Ti2NbSi (P42/n)
functional: r2SCAN meta-GGA
V/N: 16.4 Å³/atom

CaLa2GeO6 (R-3)
functional: r²SCAN+rVV10
V/N: 13.0 Å³/atom

SnGa2O4 (Ama2, #40)
functional: r2SCAN meta-GGA
V/N: 14.9 Å³/atom

Mg8ZnN6 (P63/mcm)
functional: r2SCAN meta-GGA
V/N: 12.4 Å³/atom

ZnHfN2 (P3m1)
functional: r²SCANh
V/N: 12.0 Å³/atom

BiPd15Y4 (P4/mmm, #123)
functional: r2SCAN meta-GGA
V/N: 17.2 Å³/atom

Zr5S2 (C2/c, #15)
functional: r2SCAN meta-GGA
V/N: 19.6 Å³/atom

A15 SnMo3 (Pm-3n, #223)
functional: r2SCAN meta-GGA
V/N: 16.5 Å³/atom